Formula & Symmetry & Theory & Net moment [μB/atom] \\
\hline
KYZn$_4$P$_4$ & P$\bar{3}$m1, #164 & r²SCAN+rVV10 & 0.00 \\
CuMn$_{15}$Se$_{15}$I & Cm, #8 & HSE06 hybrid DFT & 0.00 \\
Ag$_2$Nb$_{13}$S$_{24}$ & P3m1, #156 & r2SCAN meta-GGA & 0.00 \\
Th$_3$As$_3$Te & R3c, #161 & r2SCAN meta-GGA & 0.00 \\
ScTaO4 & P-421m & r2SCAN meta-GGA & 0.00 \\
Sc$_2$Ir$_3$Ga & Cmmm, #65 & r2SCAN meta-GGA & 0.00 \\
HgGaF$_5$ & C2/c, #15 & r²SCAN+rVV10 & 0.00 \\
Ti$_6$RhGa & P4/mmm, #123 & r2SCAN meta-GGA & 0.00 \\
Ag$_7$Ga$_8$MoTe$_4$S$_{12}$ & P1, #1 & r²SCANh & 0.00 \\
YAlB$_2$O$_6$ & C2/c, #15 & r2SCAN meta-GGA & 0.00 \\
Sc$_5$Mg$_2$Hf$_2$Ga$_4$B$_{16}$ & P$\bar{6}$m2, #187 & r2SCAN meta-GGA & 0.00 \\
Zr$_{30}$Ag$_5$In$_{12}$Ga & I422, #97 & r2SCAN meta-GGA & 0.41 \\